bare Cu(100) substrate, ordered monolayer of the sulfonic acid C18H38O3S (R-SO3H → RSO3* + ½ H2, R = octadecyl), molecules packed at 4.51 per nm², 2 to a cell; rev-vdW-DF2 (remark: this kind of calculation missed its lab check; such changes were mostly too negative); WF shift vs. uncoated substrate -1.17 eV
ZrB2 (P6/mmm, #191), AlB2-type, (11-22)[-1-123] shear, other stress components relaxed; DFT-r2SCAN; volumetric strain at a shear strain of 1.4% 0.1 %; volumetric strain at a shear strain of 3.5% 0.2 %; volumetric strain at a shear strain of 7% 0.6 %; volumetric strain at a shear strain of 10.5% 1.0 %; volumetric strain at a shear strain of 14% 1.5 %; volumetric strain at a shear strain of 17.5% 2.2 %
amorphous InGaZnO_x (In/Ga/Zn molar ratio 5/1/6), In atom (bonded to 6 O; 2.50 Å from the defect) at interstitial H (charge +1; as a hydroxyl; nearest metals Zn at 2.3 Å, In at 2.4 Å, In at 2.5 Å, Zn at 2.6 Å and In at 3.0 Å); HSE06 on r²SCAN geometries (remark: such values missed their lab check, which had only other elements; a learned potential made the glass); C_Q (e²qQ/h) of ¹¹⁵In -100 MHz
oxidation of the Ge–H bond in the Ge cluster model GeH(GeH3)F-H by H2O2 in aqueous solution, reactants plus 3 explicit H2O, etchant conc. 1 M, multistep oxidative route; ωB97M-V/SMD//B3LYP-D4 (remark: this method missed its lab check); electronic energy change on forming the reactant complex from the isolated reactants -28.9 kJ mol⁻¹; relative electronic energy of TS1 (Ge–O formation and 2 H transfers, separated reactants taken as zero) 16.0 kJ mol⁻¹; electronic energy of the adduct intermediate relative to the separated reactants 15.6 kJ mol⁻¹; electronic energy change from the isolated reactants to the product complex -419.1 kJ mol⁻¹
amorphous Si3N4 with 4.3 NH2 and 4.3 NH per nm², N atom (bonded to H and 2 C, and to Si of the surface; donating an H bond to N) of intact adsorbed HNMe2, coverage 0.86 per nm²; PBEsol ΔSCF on r²SCAN+rVV10 geometries (remark: its lab check passed, but had no case like this; one small patch, and a learned potential made the glass; the surface is metastable, as it has a lower form); N 1s XPS binding energy referred to the vacuum level of the surface before adsorption and calibrated to a single measured peak 404.14 eV; N 1s BE shift from the substrate signal 2.97 eV
AlN (P63mc, #186), hexagonal wurtzite, tensile loading parallel to [10-11], cell otherwise free to deform; RPBE (remark: not checked against measurements); nominal tensile strain at the stress maximum 19.7 %
Hf0.5Zr0.5O2 (monoclinic, P21/c), Hf16Zr16O64 SQS supercell, one configuration, matched to the polar phase's (101) plane at -1% biaxial strain, own lowest-energy orientation; HSE06 on r²SCAN+rVV10 geometries (remark: not checked against measurements; the monoclinic phase is strongly distorted); calculated Eg 6.06 eV
gas-phase EI fragmentation pathway Zn(SiCl3)Cl + e⁻ → [ZnCl]⁺ + SiCl3 + 2e⁻; ωB97M-V//ωB97X-D3(BJ) (remark: not checked against measurements); thermodynamic energy threshold E_thr at 0 K 11.99 eV
the gas-phase dissociative ionization e⁻ + Te(SH) → Te⁺ + SH + 2 e⁻; PBE0-D3(BJ)//ωB97X-D3(BJ) (remark: not checked against measurements); thermodynamic energy threshold E_thr at 0 K 11.38 eV
perovskite SrSnO3, (111) film at 0% biaxial strain, space group Pnma, pseudocubic axes a ≤ b ≤ c; PBEsol on r²SCAN+rVV10 geometries (remark: not checked against measurements); mean Z*aa(O) -2.26 e; mean Born charge of oxygen in the b direction -2.28 e; mean oxygen Born dynamical charge along c -2.28 e
amorphous InGaZnO_x (In/Ga/Zn molar ratio 4/1/1), In atom (bonded to 6 O at 2.11 to 2.24 Å), no defects, quench #1; DFT-r2SCAN (remark: such values missed their lab check, which had only other elements; a learned potential made the glass); C_Q (e²qQ/h) of ¹¹⁵In 126 MHz; electric field gradient asymmetry parameter 0.34
tetragonal P42/nmc ZrO2 supercell with substitutional Si clustered on adjacent positions making up 12.5% of the cation sublattice, Zr28Si4O64 supercell, zero stress; HSE06 on r²SCAN+rVV10 geometries (remark: the same calculation in r2SCAN+rVV10 missed its lab check; the monoclinic phase is strongly distorted; the tetragonal cell is distorted, and is tetragonal only on average); energy relative to the monoclinic phase -6.7 meV per formula unit
CO(ads) → C(ads) + O(ads) over Si-terminated NiSi2 (111); rev-vdW-DF2 (remark: this method missed its lab check); activation barrier relative to the adsorbed reactant 1.52 eV; apparent activation energy relative to the gas-phase reactant 1.26 eV
isolated neutral Te–Bi diatomic system, lowest-energy spin-unrestricted solution found; scalar-relativistic r²SCAN; expectation value of S² at a separation of 0.4 Å 3.76; expectation value of S² at a separation of 0.45 Å 0.75; expectation value of S² at a separation of 0.5 Å 0.75; expectation value of S² at a separation of 0.6 Å 0.75; expectation value of S² at a separation of 0.7 Å 0.75; expectation value of S² at a separation of 0.8 Å 3.77
clean (110) surface of InP, C atom (in C2H6N; bonded to 3 H and N; one of 2 alike) of the adsorbed product of the step SiMe3(NMe2) → SiMe3* + NMe2*, areal coverage of 0.68 per square nanometer; r²SCAN on r²SCAN+rVV10 geometries (remark: the product may have lower forms); Bader charge on C in the ground state 0.44 e; Bader atomic charge q(C) in the core-hole final state, hole charge counted -0.77 e; Bader electrons gained by the adsorbate upon core-hole creation (overestimates the charge transfer) 0.23
the gas-phase reaction HfCp2Me2 + HF → HfCp2MeF + CH4; PBE0-D3(BJ) (remark: not checked against measurements; the reactants first form a complex; the barrier from the reactants' complex may be much higher); Δ‡H (one step, 298 K, from separated reactants) -1.4 kJ mol⁻¹; entropic term ΔS‡ of the one-step barrier at 298 K and 1 bar, measured from separated reactants -151 J/(mol K)
alpha-quartz SiO2, (V_{O}–Hf_{Si}) defect complex, charge +1, spin 1/2, about C1 symmetry, nucleus: O with 2 Si at 1.60 to 1.62 Å, 3.84 Å from the atom with the most spin; r²SCAN on HSE06 geometries (remark: this charge is never the stable one; in a test radical the isotropic part was over 25% off the all-electron value); isotropic hyperfine parameter a for ¹⁷O -3.44 MHz; uniaxial hyperfine constant b of the oxygen-17 nucleus (A∥ = a + 2b) -0.80 MHz
Si loss from SiC(CH3)(NCH3)2* to give Me-amd* + Si* on the Ir(111) facet, Me-amd: N,N'-dimethylacetamidinate; optB88-vdW//rev-vdW-DF2 (remark: the same calculation in rev-vdW-DF2 missed its lab check; no saddle was found on the path); E_max(proposed path) − E(adsorbed reactant) 0.00 eV
S substituting for Si at the (101) twin boundary in MnP-type NiSi, 0.99 solute atoms per nm²; PBEsol + Landauer transport (remark: the same calculation in r2SCAN missed its lab check on pure metals' clean boundaries; a lower structure may exist; may not be converged); ΔγGB (specific resistance change from the clean GB) -0.080 fΩ m²; areal resistance 1.53 fΩ m²; average probability of electron reflection 49.1 %; ballistic Landauer conductance per unit area 0.3218 ×10¹⁵ S/m²
NiAl (Pm-3m), interstitial Ni, Ni-Ni dumbbell on Ni's site, oriented about ⟨101⟩; r²SCAN + dilute-defect thermodynamics with r²SCAN vibrations (remark: not checked against measurements); log₁₀ of the thermal-equilibrium defect concentration per lattice site at 400 °C at exact stoichiometry -26.7; log10 of the equilibrium defect site fraction (per lattice site) at 400 °C, 0.2 at.% Al excess -29.8; log10 of the equilibrium defect site fraction (per lattice site) at 400 °C, 0.2 at.% Ni excess -25.2
gaseous Ti(OEt)2, name: diethoxotitanium; PBE0-D3(BJ)//ωB97X-D3(BJ) (remark: the singlet is spin-contaminated, so the true gap is probably about twice this); singlet–triplet splitting ΔEST (singlet minus triplet, no ZPE) 0.47 eV
amorphous Hf2Si2O5N2, reaction Si-N + H2O → Si-OH + H-N of one molecule with one Si-N bond, at one 1.69 Å bond picked as typical, with the attacked Si bonded to 3 O and 1 N, and the leaving N to 2 Si and 1 Hf at angles of 121° and 139° to the bond, in the product; r²SCAN+rVV10 (remark: a learned potential made the glass; other bonds change too; the attacked bond doesn't fully break); d(Si–N) between the attacked and leaving atoms 1.80 Å; Si–O distance (attacked atom to the molecule's O) 1.75 Å; distance d(O–H) between the molecule's O and the H being transferred 3.23 Å; N···H distance (leaving atom to transferred atom) 1.04 Å
the gas-phase reaction Mo(cyclo[CH2CHCHCHCHCHCH])(CO)2 + Si(OH)2(OSiH3)2 → MoH(cyclo[CH2CHCHCHCHCHCH])(OSi(OH)(OSiH3)2)(CO)2, second reactant: a molecular model of a geminal silanol; surface modeled: silica; ωB97X-D3(BJ); product H-O distance for the bond that was broken 3.52 Å; product Mayer bond order for the broken hydrogen–oxygen bond 0.00; r_Mo–H (new bond, product geometry) 1.68 Å; Mayer bond index for the Mo-H bond formed in the product 0.80; r_Mo–O (new bond, product geometry) 2.09 Å; Mayer bond index for the Mo-O bond formed in the product 0.61
amorphous InGaZnO_x (In/Ga/Zn molar ratio 2/1/1), O atom (bonded to 2 In and 2 Zn; to 1 In and 3 Zn without the defect; 3.00 Å from the defect) at interstitial H (charge -1; as H on metal; nearest metals Zn at 1.6 Å, Zn at 1.7 Å, In at 2.6 Å, Ga at 2.9 Å and Zn at 3.2 Å); DFT-r2SCAN (remark: not checked against measurements; a learned potential made the glass; usually not the lowest form at this charge; includes a lasting rearrangement of the glass; without the cell's charged background, about 0.2 eV higher per unit of positive charge; with the core hole its sign may differ); O 1s BE shift (initial state only) vs. mean O BE of the defect-free film 0.30 eV; initial-state contribution to the O 1s binding energy shift, referenced to the same atom with no defect present 0.27 eV
pseudomorphic osmium on gold (111), 3-monolayer film; r²SCAN+rVV10; work function Φ 5.15 eV; shortest interfacial bond length to substrate Au 2.83 Å; Bader atomic charge averaged over the first layer 0.06 e; absolute Hirshfeld spin moment per atom of the top layer 0.00 μ_B; surface d-band center vs. EF, top layer -1.55 eV
gaseous As(OH), name: hydroxoarsenic; CCSD(T)//ωB97X-D3(BJ) (remark: not checked against measurements); IE_v 8.55 eV; adiabatic ionization potential 8.42 eV; vertical electron affinity 0.67 eV; EA_ad 0.79 eV; vertical detachment energy of the anion 0.86 eV
gas-phase electron-impact dissociative ionization W(C6H6)2 + e⁻ → C6H6⁺ + W(C6H6) + 2e⁻; r²SCAN-D4//ωB97X-D3(BJ) (remark: not checked against measurements; a ground state's spin is unsure); thermodynamic energy threshold E_thr at 0 K 13.10 eV
unmodified HfO2(-111) in the monoclinic phase, ordered monolayer of the phosphonic acid C4H11O3P (R-PO(OH)2 → RPO3H* + H*, R = butyl, H* on a surface anion), molecules packed at 4.58 per nm², 2 to a cell; optB88-vdW on rev-vdW-DF2 geometries (remark: not checked against measurements; a proton has passed between the heads, so the equation gives their average form); per-molecule reaction energy ΔEr (from the uncoated surface and gaseous reactant, ΔEr < 0 favorable) -3.23 eV
reactant complex of the gas-phase reaction Si(OCH3)3(CH2CH2CH3) + Si(OH)3(Si(OH)3) → Si(OCH3)2(Si(OH)3)(CH2CH2CH3) + Si(OH)3(OCH3), singlet; second reactant: a molecular model of an oxygen vacancy, which is an Si-Si bond; surface modeled: silica; PW6B95-D3(BJ)//ωB97X-D3(BJ) (remark: not checked against measurements); enthalpy minus the summed enthalpies of the isolated reactants, all at 298 K -49.8 kJ mol⁻¹
BN (F-43m, #216), point defect C_{N}, most stable configuration of each charge state; DD-r²SCAN (remark: not checked against measurements); relaxation volume in charge state 0 2.3 Å^3; strain derivative of the formation energy in charge state 0 under tensile biaxial strain in the (001) plane -91 meV/%; strain sensitivity of the defect formation energy under [110] uniaxial tensile stress, signed minimum over orientations (q = 0) -57 meV/%; maximum ∂E_form/∂ε over orientations, uniaxial tension along [110] with lateral relaxation, charge state 0 -35 meV/%
gas-phase ion-pair formation e⁻ + Ge(vinyl)2 → Ge(vinyl)⁺ + C2H3⁻ + e⁻; ωB97M-V//ωB97X-D3(BJ) (remark: not checked against measurements); thermodynamic energy threshold E_thr at 0 K 9.26 eV
amorphous oxide of In and Ga in the atomic ratio 1:5, O atom (bonded to 1 In and 3 Ga at 1.86 to 2.28 Å), no defects, quench #2; LAK on r²SCAN geometries (remark: such values missed their lab check; a learned potential made the glass); C_Q(¹⁷O) -2.99 MHz